rVV10 predicts that Si$_2$Te$_3$ (space group P$\bar{3}$1m, trigonal) has a frequency of the lowest Γ-point optical mode (negative values denote imaginary frequencies) of 57.73 cm-1.

r2SCAN+D3(BJ)-ATM gives a neutral C vacancy (site 1 of 4) in HfTi5C3 (space group C2/m) (36-atom cell, from the pure elements) an E$_f$ of 2.61 eV.

OFR2 predicts that AgAl$_9$Cu$_2$Ti$_3$ (space group R3, rhombohedral) has a density of states N(E) averaged over approximately E$_F$ ± 0.4 eV of 0.584 states/eV per atom.

DFT-LDA predicts that AlCaMgZn$_2$ (100) (space group I$\bar{4}$m2, tetragonal) (6.3 Å thin film) has a work function of 3.61 eV.

HSE gives As$_4$Ba$_3$Mg$_2$ (010) (space group C2/m, monoclinic) (4.5 Å thin film) an ionisation energy of 2.91 eV.

r²SCAN predicts that Ge$_2$Si$_2$Ti$_5$W (100) (space group Cmmm, orthorhombic) (5.3 Å thin film) has a surface energy σ of 1.89 J/m^2.

HSEsol gives a (010) film of Cu2SiS3 (about 11 Å thick (on the ordered crystal's own axes)) an ionisation energy of 5.37 eV.

rMS-RPBEl predicts that K$_\text{Sr}$ (16-fold site) in Ag$_{11}$Sr$_3$ (space group C2/m, monoclinic) (1 of 6 replaced) has a density of states N(E) averaged over approximately E$_F$ ± 0.4 eV of 0.324 states/eV per atom.

r²SCAN gives Pt$_5$RuTi$_2$ (space group Pbam, orthorhombic) an a of 5.532 Å, a b lattice parameter of 11.07 Å and a c lattice constant of 3.868 Å.

r2SCAN+D3(BJ) predicts that Sr6TeSe2I6 (space group C2/m) has a ΔH$_f$ of -2.22 eV per atom.

rVV10 gives Ga substituting for Hg (site 1 of 2) in Hg3ZrSe2Cl6 (space group P21/c) (8.33% Ga) a total magnetic moment per cell of 1 μ_B and a largest atomic spin magnetic moment of 0.218 μ_B.

PBEsol+DMFT predicts that the (101) surface of Ta4CoP (space group P4/mcc) (5.7 Å film) has a largest local d moment surviving at long times in the paramagnet of 0.136 μ_B, a maximum equal-time d-shell moment of 1.456 μ_B and a quasiparticle mass enhancement factor m*/m$_b$ of 1.058.

HSEsol predicts that Cd$_\text{Zn}$ (site 1 of 2) in CrZn$_6$ (space group I4/mmm, tetragonal) (1 of 24 replaced) has a density of states N(E) averaged over approximately E$_F$ ± 0.4 eV of 0.273 states/eV per atom, an electron spin polarization in an energy window around E$_F$ of -1.96 %, a total magnetic moment per cell of 0.181 μ_B and a largest atomic spin magnetic moment of 3.401 μ_B.

r²SCAN gives ordered In$_{0.6}$Ga$_{0.4}$P (100) (space group I$\bar{4}$m2, tetragonal) (6.0 Å thin film) a surface energy σ of 0.82 J/m^2.

GGA-PBEsol gives SiTaV (space group P$\bar{6}$2m, hexagonal) a density of states N(E) averaged over approximately E$_F$ ± 0.4 eV of 0.931 states/eV per atom, an electron spin polarization in an energy window around E$_F$ of -2.95 % and a largest atomic spin magnetic moment of 0.281 μ_B.

PBEsol+D3(BJ) gives V$_\text{Ga}^{0}$ (site 2 of 6) in Ga$_6$NP$_5$ (space group P3m1, trigonal) (vs. pure elements, 48 atoms/cell) (remark: doubtful: it includes the strain energy of another functional's geometry) an E$_f$ of 4.04 eV.

DFT-LDA predicts that MoPdTi$_2$ (space group Fm$\bar{3}$m, cubic) (remark: doubtful: it includes the strain energy of another functional's geometry) has a ΔH$_f$ of -0.42 eV per atom.

GGA-PBEsol predicts that LaIrZn (space group Pnma) has a frequency of the lowest Γ-point optical mode (negative values denote imaginary frequencies) of 52.86 cm-1.

PET-MAD-S 1.6 (machine-learned potential) predicts that Ge$_\text{Si}$ in Al$_3$FeLa$_3$Si$_2$ (space group P31m, trigonal) (1 of 6 replaced) has a substitutional energy of -0.38 eV.

HSE gives TiMoAl2 (space group Imm2) a density of states N(E) averaged over approximately E$_F$ ± 0.2 eV of 0.455 states/eV per atom and a ⟨v$_F$⟩ of 3.694 10⁵ m/s.

mBEEF predicts that CuLaPdSn$_2$ (010) (space group P2$_1$/m, monoclinic) (8.9 Å thin film) has a work function of 4.16 eV.

r2SCAN+rVV10 gives Nb$_\text{Pt}$ (site 3 of 3) in AlPt$_3$ (space group P4/mbm, tetragonal) (1 of 24 replaced) a density of states N(E) averaged over approximately E$_F$ ± 0.4 eV of 0.415 states/eV per atom.

SCAN+rVV10 gives a neutral Nb vacancy in Rb3NbSe3Te (space group R3m) (32-atom cell) a total magnetic moment per cell of 0.999 μ_B and a largest atomic spin magnetic moment of 0.241 μ_B.

r2SCAN+D3(BJ)-ATM predicts that CdSn2I6 (space group C2/m) has an average volume per atom of 40.1 Å3/atom.

r2SCAN+D4 predicts that V$_\text{F}^{0}$ in F$_6$LiRbSi (space group P312, trigonal) (calculated in a cell of 27 atoms) has a total magnetic moment per cell of 1 μ_B and a largest atomic spin magnetic moment of 0.130 μ_B.

GGA-PBEsol gives a film with its surfaces parallel to the (110) planes of Cu$_2$Hf$_3$Rh (thickness ≈ 9 Å, indexed as {110} in the underlying cubic cell, Ag substituted for the outermost Cu) a work function of 4.28 eV.

MACE-MPA-0 (machine-learned potential) predicts that Co$_2$Ni$_2$Ru$_3$ (010) (space group Cm, monoclinic) (5.1 Å thin film) has a surface energy σ of 2.55 J/m^2.

GAM predicts that a neutral Ti vacancy (site 1 of 3) in Rb2Ti6O13 (space group C2/m) (42-atom cell) has a total magnetic moment per cell of 2 μ_B and a largest atomic spin magnetic moment of 0.838 μ_B.

r2SCAN0 gives Cs$_\text{K}$ (site 2 of 2) in Cl$_6$K$_2$NaSb (space group R3, rhombohedral) (1 of 8 replaced) a computed largest gap near E$_F$ of 5.034 eV and a computed gap between the highest occupied and lowest unoccupied levels of 5.034 eV.

optB88-vdW predicts that AlAu$_3$Mn$_2$ (space group P4mm, tetragonal) has a net magnetization of 1.37 Bohr magnetons per atom.

PBEsol+U predicts that Ti$_\text{Nb}$ in LiNbO$_6$Sc$_2$ (space group R3, rhombohedral) (1 of 4 replaced) has a total magnetic moment per cell of 1 μ_B.

HSE predicts that Ag$_3$Au$_2$Zn$_6$ (100) (space group C2/m, monoclinic) (18.7 Å thin film) has a work function of 4.31 eV.